Simulation summary

compound & symmetry & system & functional & remark & result \\
\hline
Ga$_{6}$P$_{5}$As & Cm, no. 8 & neutral Ga vacancy (site 3 of 6), 36-atom simulation cell & DFT-PBE & doubtful: the moment doesn't fit the electron count, so bands are partly filled on this k-mesh & net spin magnetic moment per cell 0.532 μB; maximum spin magnetic moment on a single atom 0.056 μB \\
PtS2 & - & sheet & DFT-PBE & - & electron affinity 4.6 eV \\